CdZn<sub>3</sub>Mg<sub>2</sub>S<sub>2</sub>Se<sub>4</sub> in P1 (-3% biaxial strain parallel to (100)) was studied in PET-OMat-S (machine-learned potential), where its lowest optical phonon at the zone centre (negative if imaginary) equals 48.89 cm⁻¹. Within DFT (r2SCAN), HgCd<sub>4</sub>S<sub>4</sub>Te in Imm2 is found to have a lowest optical phonon at the zone centre (negative if imaginary) of 27.36 cm⁻¹. CdSnSeO6 in P312 was studied in MACE-MPA-0 (machine-learned potential), where its lowest optical phonon at the zone centre (negative if imaginary) equals 102.0 cm⁻¹. BiLaBa<sub>2</sub>O<sub>6</sub> in C2/m was studied in hybrid DFT (HSE06), where its lowest optical phonon at the zone centre (negative if imaginary) equals 53.26 cm⁻¹. MgGa2Se4 in Fd-3m was studied in DFT (r2SCAN), where its lowest optical phonon at the zone centre (negative if imaginary) equals 57.35 cm⁻¹. Within DFT-PBEsol, In4Ga2P3Bi3 in Pmm2 is found to have a lowest optical phonon at the zone centre (negative if imaginary) of 15.30 cm⁻¹. ScHfZnCd in P4mm was studied in PET-OMat-S (machine-learned potential), where its lowest optical phonon at the zone centre (negative if imaginary) equals 100.8 cm⁻¹. Within DFT-PBEsol, Hg2SnGeP4 in I-4 (on the lattice of Hg2SnSiP4) is found to have a lowest optical phonon at the zone centre (negative if imaginary) of 35.19 cm⁻¹.